First-principles data

MgLiGe (F-43m, No. 216); DFT (r2SCAN); G 14 GPa; elastic modulus (E) 38 GPa
CdBaO2 (014) (Pnma, No. 62); r2SCAN+rVV10; specific surface energy 1.08 J m-2
ZnH2Se2O8 (P21/c); BSE on r2SCAN; oxygen K-edge XANES linear dichroic signal 9.07 Mb; energy of the first O K-edge peak below the conduction band minimum (BSE) 2.8 eV
B2 CoAl (Pm-3m), gap: HSE06; Meep, on PBEsol; mask-induced best-focus difference between two pitches 5.4 nm; contrast of the reticle's dense line/space pattern 97.1 %